We ran r²SCAN+rVV10 on a C atom (in CH3; bonded to 3 H, and to Al of the surface) of the adsorbed product of the step Pt(MeCp)Me3 → Pt(MeCp)Me2* + Me* on clean (111) surface of aluminum (θ = 0.91 nm⁻²) (remark: the product may have lower forms) and found that its d(C–H) is 1.09 Å, its carbon–aluminum bond distance to the surface is 2.01 Å and its vertical offset Δz from the highest non-H atom of the pre-adsorption surface is 2.5 Å.
When vacancy-mediated Sn diffusion in TiB$_{2}$ (P6/mmm) (substitutional on the Ti site, paired with V_Ti) is calculated with RPBE on r²SCAN geometries (remark: not checked against measurements; an upper bound; activation energies built on it missed their lab check), the in-plane migration barrier, (001) plane is 5.48 eV, the E$_{m}$ (3D), upper bound is 8.51 eV and the E$_{saddle}$,max (solute hops) − E$_{min}$ (solute–vacancy pair) is 1.13 eV.